{"compound": "Ru2Co2GeSi", "space_group": "#99", "system": "in the unit cell of Co2Ni2GeSi", "method": "GGA-PBEsol", "density of states N(E) averaged over approximately E_F ± 0.2 eV [states/eV per atom]": 1.216, "c11 [GPa]": 473.6, "c12 [GPa]": 424.9, "c13 [GPa]": 299.8, "c33 [GPa]": 601.6, "c44 [GPa]": -3271}
{"compound": "Pb2RuTaO6", "space_group": "P4/mmm", "system": "+2% biaxial strain in the (110) plane, other dimensions held", "method": "OFR2", "density of states N(E) averaged over approximately E_F ± 0.2 eV [states/eV per atom]": 0.249, "DOS spin polarization near E_F [%]": -75.74, "max. atomic spin moment m_s [μ_B]": 0.761}
{"compound": "Cu5Hg", "space_group": "#189", "method": "BLYP", "density of states N(E) averaged over approximately E_F ± 0.2 eV [states/eV per atom]": 0.288, "VRH shear modulus G [GPa]": 32.40, "Hill-averaged Young's modulus [GPa]": 89.72, "c11 [GPa]": 168.5, "c12 [GPa]": 116.7, "c13 [GPa]": 96.70}
{"compound": "Mo2CrSiN2", "space_group": "#99", "method": "LAK", "density of states N(E) averaged over approximately E_F ± 0.2 eV [states/eV per atom]": 0.448}
{"compound": "Bi2ZnNb6", "space_group": "#189", "method": "GGA-PBEsol", "density of states N(E) averaged over approximately E_F ± 0.2 eV [states/eV per atom]": 0.700, "VRH shear modulus G [GPa]": 48.40, "Hill-averaged Young's modulus [GPa]": 130.5, "c11 [GPa]": 210.6, "c12 [GPa]": 129.2, "c13 [GPa]": 102.8}
{"compound": "3C-RuBaO3", "system": "at a pressure of 12 GPa", "method": "BLYP", "density of states N(E) averaged over approximately E_F ± 0.2 eV [states/eV per atom]": 0.657, "DOS spin polarization near E_F [%]": 0.39, "max. atomic spin moment m_s [μ_B]": 0.754}
{"compound": "SnCu2GeO6", "space_group": "#25", "system": "biaxially strained by -1.5% in the (001) plane", "method": "DFT-LDA", "density of states N(E) averaged over approximately E_F ± 0.2 eV [states/eV per atom]": 0.470}
{"compound": "HfPtSe2Te2", "space_group": "P3m1", "method": "TM", "density of states N(E) averaged over approximately E_F ± 0.2 eV [states/eV per atom]": 0.142}
{"compound": "Al3Nb", "space_group": "#25", "method": "HSE", "density of states N(E) averaged over approximately E_F ± 0.2 eV [states/eV per atom]": 0.232, "avg. Fermi velocity v_F [10⁵ m/s]": 5.245}
{"compound": "Al3S2", "space_group": "#166", "system": "in the unit cell of Al3Se2", "method": "HSE03", "density of states N(E) averaged over approximately E_F ± 0.2 eV [states/eV per atom]": 0.164}
{"compound": "Ga3LiCa", "space_group": "#119", "method": "r2SCAN+SOC", "density of states N(E) averaged over approximately E_F ± 0.2 eV [states/eV per atom]": 0.327}
{"compound": "Li4Cu3", "space_group": "I4/mmm", "method": "r²SCAN", "density of states N(E) averaged over approximately E_F ± 0.2 eV [states/eV per atom]": 0.343}
{"compound": "Zr5Ru4In", "space_group": "P4/mmm", "method": "r²SCAN", "remark": "doubtful", "density of states N(E) averaged over approximately E_F ± 0.2 eV [states/eV per atom]": 0.324}
{"compound": "Au4Li", "space_group": "#71", "method": "GGA-PBEsol", "density of states N(E) averaged over approximately E_F ± 0.2 eV [states/eV per atom]": 0.281, "VRH shear modulus G [GPa]": 28.89, "Hill-averaged Young's modulus [GPa]": 80.83, "ν (Hill average)": 0.399, "polycrystalline P-wave velocity [km s⁻¹]": 3.262, "polycrystalline transverse sound velocity [km s⁻¹]": 1.338}
{"compound": "Nb3TeS5", "space_group": "#157", "method": "mTASK", "density of states N(E) averaged over approximately E_F ± 0.2 eV [states/eV per atom]": 0.555}
{"compound": "CuTiHf", "space_group": "#129", "method": "HSE", "density of states N(E) averaged over approximately E_F ± 0.2 eV [states/eV per atom]": 0.346}
{"compound": "TaCo4Al5", "space_group": "P4/mmm", "system": "+1% biaxial strain in the (001) plane", "method": "GGA-PBEsol", "density of states N(E) averaged over approximately E_F ± 0.2 eV [states/eV per atom]": 0.521, "energy difference ΔE with respect to the unstrained lattice [meV atom⁻¹]": 2.519, "mean in-plane stress σ_∥ (positive = tensile) [GPa]": 2.991}
{"compound": "PdTiSc2", "space_group": "#123", "method": "DFT-LDA", "density of states N(E) averaged over approximately E_F ± 0.2 eV [states/eV per atom]": 1.142, "avg. Fermi velocity v_F [10⁵ m/s]": 2.668}
{"compound": "Ga2RhHf6", "space_group": "#189", "method": "vdW-DF-C09", "density of states N(E) averaged over approximately E_F ± 0.2 eV [states/eV per atom]": 1.027}
{"compound": "SnLi8", "space_group": "#139", "method": "LDA (VWN)", "density of states N(E) averaged over approximately E_F ± 0.2 eV [states/eV per atom]": 0.378}
{"compound": "Pb2Hg2STe3", "space_group": "C2/m", "method": "SOGGA", "density of states N(E) averaged over approximately E_F ± 0.2 eV [states/eV per atom]": 0.327}
{"compound": "Co2Zr3Sc2", "space_group": "#12", "system": "at a pressure of 1.5 GPa", "method": "r²SCAN", "density of states N(E) averaged over approximately E_F ± 0.2 eV [states/eV per atom]": 1.066}
{"compound": "LiO2", "space_group": "#225", "method": "r²SCAN", "density of states N(E) averaged over approximately E_F ± 0.2 eV [states/eV per atom]": 0.694, "avg. Fermi velocity v_F [10⁵ m/s]": 6.158, "relative total energy (Pnnm phase taken as zero) [meV atom⁻¹]": 1098}
{"compound": "V2PtS6", "space_group": "#12", "system": "+1% strain applied along the [010] axis", "method": "r2SCAN+D3(BJ)", "density of states N(E) averaged over approximately E_F ± 0.2 eV [states/eV per atom]": 0.175, "energy difference ΔE with respect to the unstrained lattice [meV atom⁻¹]": 0.931, "axial stress under uniaxial loading (tensile positive) [GPa]": 1.644}